First-principles data

DFT-r2SCAN predicts that a (001)-oriented HLiO3Se surface (P2_12_12_1, orthorhombic) (O termination above Li) has an outer atoms move out from slab middle (O) of -0.02 Å.